Calculated properties

Task: estimate the r2SCAN on r2SCAN+rVV10 geometries result for a C atom (in C4H10AlO; bonded to H, O and 2 C) of the adsorbed product of the step O-H* + AlMe2(OiPr) → O-AlMe(OiPr)* + CH4 on (2×1)-reconstructed Ge(100) surface with one Ge–OH and one Ge–H per dimer, all Ge–OH on the same side of the row (coverage 0.78 per nm²) (remark: the product may have lower forms).
Answer: ground-state Bader charge of C 0.63 e, net Bader charge of the core-ionized carbon atom, core-hole charge included -0.50 e and extra electrons in the adsorbate's Bader volumes with the core hole relative to the ground state (overestimate of charge transfer) 0.10

Q: What does r2SCAN on r2SCAN+rVV10 geometries give for a C atom (in a molecule with no bond to the surface; bonded to 3 H and C; 0.5 Å below the adsorbate-free surface's top heavy atom) of intact adsorbed Hf(MeCp)2Me(OMe) on α-cristobalite SiO2(101) with 2.4 OSiMe3 and 2.4 OH per nm² (coverage 0.61 per nm²) (remark: one of several forms of this termination)?
A: The ground-state Bader charge of C is 0.03 e, the net Bader charge of the core-ionized carbon atom, core-hole charge included is -1.12 e and the extra electrons in the adsorbate's Bader volumes with the core hole relative to the ground state (overestimate of charge transfer) is 0.04.

Task: estimate the r2SCAN on r2SCAN+rVV10 geometries result for a C atom (in C5HF6O2; bonded to O and 2 C) of reacted hexafluoroacetylacetone (enol) (split into C5HF6O2 (on Hf and O) and H (on O)) on bare monoclinic HfO2(001) (coverage 0.95 per nm²) (remark: the surface is metastable, as it has a lower form; other products may be lower).
Answer: ground-state Bader charge of C 0.54 e, net Bader charge of the core-ionized carbon atom, core-hole charge included -0.49 e and extra electrons in the adsorbate's Bader volumes with the core hole relative to the ground state (overestimate of charge transfer) 0.23

Q: What does r2SCAN on r2SCAN+rVV10 geometries give for a C atom (in C2H3O; bonded to 3 H and C) of reacted acetic acid (split into C2H3O (on O and Pt) and OH (on Pt)) on Pt(111)-(2×2)-O (θ = 1/4, fcc sites) (coverage 0.94 per nm²) (remark: other products may be lower)?
A: The ground-state Bader charge of C is -0.01 e, the net Bader charge of the core-ionized carbon atom, core-hole charge included is -1.09 e and the extra electrons in the adsorbate's Bader volumes with the core hole relative to the ground state (overestimate of charge transfer) is 0.51.

Task: estimate the r2SCAN on r2SCAN+rVV10 geometries result for a C atom (in C2H5Ga; bonded to 2 H, C and Ga) of the adsorbed product of the step O-H* + O-GaEt2* → (O)2GaEt* + C2H6 (earlier: GaEt3 binds at O-H and loses Et as C2H6) on amorphous InGaZnO4 with 6.9 OH per nm² (coverage 0.86 per nm²) (remark: one small patch, and a learned potential made the glass; the surface is metastable, as it has a lower form; the product may have lower forms).
Answer: ground-state Bader charge of C -0.35 e, net Bader charge of the core-ionized carbon atom, core-hole charge included -1.18 e and extra electrons in the adsorbate's Bader volumes with the core hole relative to the ground state (overestimate of charge transfer) 0.24

Task: estimate the r2SCAN on r2SCAN+rVV10 geometries result for a C atom (bonded to 3 H and Si; one of 3 alike) of intact adsorbed SiHMe3 on buckled-dimer Si0.5Ge0.5(100)p(2×2) surface without adsorbates (coverage 0.82 per nm²) (remark: one random arrangement of the alloy).
Answer: ground-state Bader charge of C -0.84 e, net Bader charge of the core-ionized carbon atom, core-hole charge included -1.46 e, extra electrons in the adsorbate's Bader volumes with the core hole relative to the ground state (overestimate of charge transfer) 0.16 and spread of the C 1s initial-state shifts across like atoms (highest minus lowest) 0.13 eV

Task: estimate the r2SCAN on r2SCAN+rVV10 geometries result for a C atom (bonded to 3 H and N; one of 2 alike) of intact adsorbed SiMe3(NMe2) on bare Pd(111) slab (coverage 0.95 per nm²).
Answer: ground-state Bader charge of C 0.26 e, net Bader charge of the core-ionized carbon atom, core-hole charge included -0.80 e and extra electrons in the adsorbate's Bader volumes with the core hole relative to the ground state (overestimate of charge transfer) 0.42

Q: What does r2SCAN on r2SCAN+rVV10 geometries give for a surface C atom (bonded to 3 C, and to Zn of the adsorbate; level with the adsorbate-free surface's top heavy atom) beside the adsorbed product of the step C-H* + ZnEt2 → C-ZnEt* + C2H6 on diamond(111), with one H on each top C atom (coverage 1.14 per nm²) (remark: the product may have lower forms)?
A: The ground-state Bader charge of C is -0.27 e and the net Bader charge of the core-ionized carbon atom, core-hole charge included is -1.08 e.

Task: estimate the r2SCAN result for Ga on Si's site next to interstitial H in 4H-SiC (P63mc) (4H polytype, charge 0, on the Si site with 4 C at 1.89 to 1.90 Å, atom: C with 3 Si at 1.85 to 1.86 Å and 1 Ga at 1.92 Å, 1.9 Å from the defect).
Answer: ground-state Bader charge of C -2.52 e and C Bader charge variation ΔQ with respect to the perfect lattice 0.25 e

Q: What does r2SCAN on r2SCAN+rVV10 geometries give for a C atom (in CH2O; bonded to 2 H and O, and to Ir of the surface) of the adsorbed product of the step OMe* → H2C=O* + H* (earlier: OMe is adsorbed alone) on bare Ir(111) slab (coverage 0.98 per nm²) (remark: the product may have lower forms)?
A: The ground-state Bader charge of C is 0.33 e, the net Bader charge of the core-ionized carbon atom, core-hole charge included is -0.54 e and the extra electrons in the adsorbate's Bader volumes with the core hole relative to the ground state (overestimate of charge transfer) is 0.81.

Q: What does r2SCAN on r2SCAN+rVV10 geometries give for a C atom (in C2H5Al; bonded to 2 H, C and Al) of the adsorbed product of the step O-H* + O-AlEt2* → (O)2AlEt* + C2H6 (earlier: AlEt3 monomer binds at O-H and loses Et as C2H6) on amorphous Ta2O5 surface with OH at an areal density of 4.7 nm⁻² (coverage 0.79 per nm²) (remark: one small patch, and a learned potential made the glass; the surface is metastable, as it has a lower form; the product may have lower forms)?
A: The ground-state Bader charge of C is -0.67 e, the net Bader charge of the core-ionized carbon atom, core-hole charge included is -1.33 e and the extra electrons in the adsorbate's Bader volumes with the core hole relative to the ground state (overestimate of charge transfer) is 0.13.

Task: estimate the r2SCAN on r2SCAN+rVV10 geometries result for a C atom (bonded to 3 H and C; one of 6 alike) of intact adsorbed SiH2(NHtBu)2 on Ru(0001)-p(2×2)-O (θ = 1/4, hcp sites) (coverage 0.57 per nm²) (remark: at best metastable, as a reacted form is lower).
Answer: ground-state Bader charge of C -0.03 e, net Bader charge of the core-ionized carbon atom, core-hole charge included -1.12 e, extra electrons in the adsorbate's Bader volumes with the core hole relative to the ground state (overestimate of charge transfer) 0.27 and spread of the C 1s initial-state shifts across like atoms (highest minus lowest) 0.14 eV